Simulation summary

* intermetallic Nb2AuAl3 (R-3m): MACE-MPA-0 (machine-learned potential) lowest zone-center optical phonon frequency (negative if imaginary) 43.74 cm^-1
* Ca2MnMoO6 (I4/m): PET-OMat-S (machine-learned potential) lowest zone-center optical phonon frequency (negative if imaginary) -142.8 cm^-1
* intermetallic PdFe15 (Pm-3m): MACE-MPA-0 (machine-learned potential) lowest zone-center optical phonon frequency (negative if imaginary) 142.1 cm^-1
* Ga3B2SbN3As3 (P31m): MACE-MPA-0 (machine-learned potential) lowest zone-center optical phonon frequency (negative if imaginary) 63.47 cm^-1
* neptunium iridium silicide NpIr2Si2 (P4/nmm), uniaxially strained by +0.75% along [001]: PBEsol (remark: not the ground state) lowest zone-center optical phonon frequency (negative if imaginary) 59.44 cm^-1
* MgSrCaFeO6 (F-43m): PET-OMat-S (machine-learned potential) lowest zone-center optical phonon frequency (negative if imaginary) -237.4 cm^-1
* C4H5BrN2O (P-1), at 1 GPa: PET-OMat-S+D3(BJ) (machine-learned potential) lowest zone-center optical phonon frequency (negative if imaginary) 48.34 cm^-1
* MnNi7 (I4/mmm): PET-OMat-S (machine-learned potential) lowest zone-center optical phonon frequency (negative if imaginary) 150.6 cm^-1
* BaCuTe2 (P4/nmm): PET-MAD-S 1.6 (machine-learned potential) lowest zone-center optical phonon frequency (negative if imaginary) 32.32 cm^-1
* palladium vanadium sulfide Pd3V2S8 (P-3m1): rVV10 lowest zone-center optical phonon frequency (negative if imaginary) 73.52 cm^-1
* intermetallic Cd7Al (Fm-3m): PET-OMat-S (machine-learned potential) lowest zone-center optical phonon frequency (negative if imaginary) 31.02 cm^-1
* intermetallic Ni2RhAl4 (R-3m): PET-OMat-S (machine-learned potential) lowest zone-center optical phonon frequency (negative if imaginary) 149.6 cm^-1
* uranium platinum antimonide UPtSb (P63/mmc): PBEsol (remark: doubtful: this method may have relaxed the cell to another structure than the given one) lowest zone-center optical phonon frequency (negative if imaginary) 64.97 cm^-1
* Cu2N2C2SO (Pm): SevenNet-l3i5+D3(BJ) (machine-learned potential) (remark: doubtful: it relaxed to a cell whose proportions differ from the given one's by over 8%) lowest zone-center optical phonon frequency (negative if imaginary) 49.72 cm^-1
* YbNbO4 (I41/amd): PBEsol lowest zone-center optical phonon frequency (negative if imaginary) 75.16 cm^-1
* calcium palladium silicide CaPd3Si2 (P6/mmm): PBEsol lowest zone-center optical phonon frequency (negative if imaginary) 64.08 cm^-1
* lanthanum indium silicide La2InSi2 (C2/m): PET-OMAD-S (machine-learned potential) lowest zone-center optical phonon frequency (negative if imaginary) 42.30 cm^-1
* intermetallic SrY3Mg4 (P4/mmm): vdW-DF-cx lowest zone-center optical phonon frequency (negative if imaginary) 48.32 cm^-1
* ZnCd5S2Te4 (P3m1): PBEsol lowest zone-center optical phonon frequency (negative if imaginary) 17.99 cm^-1
* niobium vanadium oxide NbVO4 (Pmn21): r²SCAN lowest zone-center optical phonon frequency (negative if imaginary) 34.45 cm^-1
* C6Cl4O2 (P21/c), at 3 GPa: SevenNet-l3i5+D3(BJ) (machine-learned potential) lowest zone-center optical phonon frequency (negative if imaginary) 33.73 cm^-1
* In5GaAlAs7 (R3m): PET-MAD-S 1.6 (machine-learned potential) lowest zone-center optical phonon frequency (negative if imaginary) 28.09 cm^-1
* intermetallic Li7Ag2 (P-31m): PBEsol lowest zone-center optical phonon frequency (negative if imaginary) 80.27 cm^-1
* double perovskite Sr2CoNbO6 (Fm-3m): PET-MAD-S 1.6 (machine-learned potential) lowest zone-center optical phonon frequency (negative if imaginary) -33.97 cm^-1
* lanthanum nickel copper silicide LaNiCuSi2 (P4/nmm): SevenNet-0 (machine-learned potential) lowest zone-center optical phonon frequency (negative if imaginary) 75.48 cm^-1
* lithium tin bromide Li2SnBr6 (P-31m): r2SCAN+D3(BJ) lowest zone-center optical phonon frequency (negative if imaginary) 60.84 cm^-1
* ErSb2O4Cl (P4/mmm): MACE-MPA-0 (machine-learned potential) lowest zone-center optical phonon frequency (negative if imaginary) 73.47 cm^-1
* intermetallic AlCoNiCu (Pmmm): HSE06 (remark: doubtful) lowest zone-center optical phonon frequency (negative if imaginary) 133.2 cm^-1
* CB4Cl6O (R3m), 1.5 GPa: rVV10 lowest zone-center optical phonon frequency (negative if imaginary) 37.18 cm^-1
* ordered Ta0.875Nb0.125 (C2/m): PET-OMat-S (machine-learned potential) lowest zone-center optical phonon frequency (negative if imaginary) 83.90 cm^-1
* caesium hydride (CsH) (Pm-3m), +3% isotropic strain within the (111) plane: LDA lowest zone-center optical phonon frequency (negative if imaginary) 339.0 cm^-1, average ε_∞ 4.106, static refractive index n(0) averaged over directions 2.026, double refraction (n_e − n_o) -0.006; vs measured: unstrained CsH (Fm-3m): refractive index 1.28 (at 589 nm)
* intermetallic Sc3PdNi2 (P4/mmm): MACE-MPA-0 (machine-learned potential) lowest zone-center optical phonon frequency (negative if imaginary) 78.83 cm^-1